{"formula": "FeAuF6", "sg": "No. 148", "case": "under biaxial strain of -1.6% in the (10-10) plane", "xc": "DFT-HSE06", "remark": "without LO-TO splitting", "ω_max(Γ) [1/cm]": 592}
{"formula": "In3Al2P4Sb", "sg": "No. 44", "case": "in the In3Al2As4Sb lattice", "xc": "PET-OMat-S (machine-learned potential)", "remark": "without LO-TO splitting", "ω_max(Γ) [1/cm]": 357}
{"formula": "Ba3S2Te", "sg": "No. 164", "xc": "AM05", "remark": "without LO-TO splitting", "ω_max(Γ) [1/cm]": 216}
{"formula": "Zr6WPt", "sg": "I4/mmm", "case": "at 4.5 GPa", "xc": "EAM (force field)", "remark": "doubtful: it relaxed to a cell whose proportions differ from the given one's by over 8%; without LO-TO splitting", "ω_max(Γ) [1/cm]": 216}
{"formula": "V3S2", "sg": "No. 139", "xc": "rVV10", "remark": "without LO-TO splitting", "ω_max(Γ) [1/cm]": 392}
{"formula": "SrCaYAgSe4", "sg": "No. 10", "case": "under biaxial strain of -0.8% in the (001) plane", "xc": "DFT-PBEsol", "remark": "without LO-TO splitting", "ω_max(Γ) [1/cm]": 234}
{"formula": "Hf3ZrCN3", "sg": "Immm", "xc": "PET-MAD-S 1.6 (machine-learned potential)", "remark": "without LO-TO splitting", "ω_max(Γ) [1/cm]": 582}
{"formula": "tilasite (CaMgAsO4F)", "case": "under an applied pressure of 12 GPa", "xc": "DFT-PBEsol", "remark": "without LO-TO splitting", "ω_max(Γ) [1/cm]": 894}
{"formula": "Tl2PdCl3Br", "sg": "No. 38", "case": "uniaxially strained by +1.6% along [001], zero transverse strain", "xc": "DFT-r2SCAN", "remark": "without LO-TO splitting", "ω_max(Γ) [1/cm]": 312}
{"formula": "ScAgGa", "sg": "No. 187", "case": "+0.75% [1-100] uniaxial strain", "xc": "DFT-PBEsol", "remark": "without LO-TO splitting", "ω_max(Γ) [1/cm]": 215}
{"formula": "RuRhPt2", "sg": "P4/mmm", "xc": "PET-OMAD-S (machine-learned potential)", "remark": "without LO-TO splitting", "ω_max(Γ) [1/cm]": 217}
{"formula": "Lu4Si3GeO14", "sg": "No. 6", "xc": "DFT-PBEsol", "remark": "without LO-TO splitting", "ω_max(Γ) [1/cm]": 1010}
{"formula": "SrB2PtO6", "sg": "No. 148", "case": "under biaxial strain of +3% in the (11-20) plane", "xc": "DFT-PBEsol", "remark": "without LO-TO splitting", "ω_max(Γ) [1/cm]": 1253}
{"formula": "Sr2PdPt", "sg": "No. 160", "case": "in the Sr2PdCu lattice", "xc": "DFT-HSE06", "remark": "without LO-TO splitting", "ω_max(Γ) [1/cm]": 202}
{"formula": "solid hydrogen peroxide (HO)", "case": "under an applied pressure of 6 GPa", "xc": "MACE-MPA-0+D3(BJ) (machine-learned potential)", "remark": "without LO-TO splitting", "ω_max(Γ) [1/cm]": 3000}
{"formula": "VCr3B2", "sg": "Fmm2", "case": "-0.8% uniaxial strain along [001]", "xc": "DFT-PBEsol", "remark": "without LO-TO splitting", "ω_max(Γ) [1/cm]": 681}